According to a learned potential, harmonic, on a structure that the potential relaxed and DFT didn't, C3 Mo2 V2 (space group No. 12) has a lowest optical phonon at Γ (negative if imaginary) by a learned potential of 173 cm⁻¹, a highest phonon at Γ without the LO shift by a learned potential of 736 cm⁻¹, a lowest phonon among the waves that double the cell (negative if imaginary) by a learned potential of 123 cm⁻¹, a most imaginary phonon (negative, or 0 if there is none) by a learned potential of 0 cm⁻¹, a top of the phonon spectrum by a learned potential of 744 cm⁻¹ and a mean phonon frequency by a learned potential of 408 cm⁻¹. According to a learned potential, harmonic, on a structure that the potential relaxed and DFT didn't, Cd16 S8 Se16 Sn1 Zn7 (space group No. 6) has a lowest optical phonon at Γ (negative if imaginary) by a learned potential of -15 cm⁻¹, a highest phonon at Γ without the LO shift by a learned potential of 337 cm⁻¹, a lowest phonon among the waves that double the cell (negative if imaginary) by a learned potential of -18 cm⁻¹, a most imaginary phonon (negative, or 0 if there is none) by a learned potential of -18 cm⁻¹ and a top of the phonon spectrum by a learned potential of 340 cm⁻¹. At the a learned potential, harmonic, on a structure that the potential relaxed and DFT didn't level, Bi8Rh8O27 (space group R3m) shows a lowest optical phonon at Γ (negative if imaginary) by a learned potential of -26 cm⁻¹, a highest phonon at Γ without the LO shift by a learned potential of 700 cm⁻¹, a lowest phonon among the waves that double the cell (negative if imaginary) by a learned potential of -26 cm⁻¹, a most imaginary phonon (negative, or 0 if there is none) by a learned potential of -26 cm⁻¹ and a top of the phonon spectrum by a learned potential of 702 cm⁻¹. At the a learned potential, harmonic, on a structure that the potential relaxed and DFT didn't level, Li2 Ni4 O13 Si4 (space group No. 2) (element: Li) shows a lowest optical phonon at Γ (negative if imaginary) by a learned potential of -17 cm⁻¹, a highest phonon at Γ without the LO shift by a learned potential of 1242 cm⁻¹, a lowest phonon among the waves that double the cell (negative if imaginary) by a learned potential of -18 cm⁻¹ and a top of the phonon spectrum by a learned potential of 1259 cm⁻¹.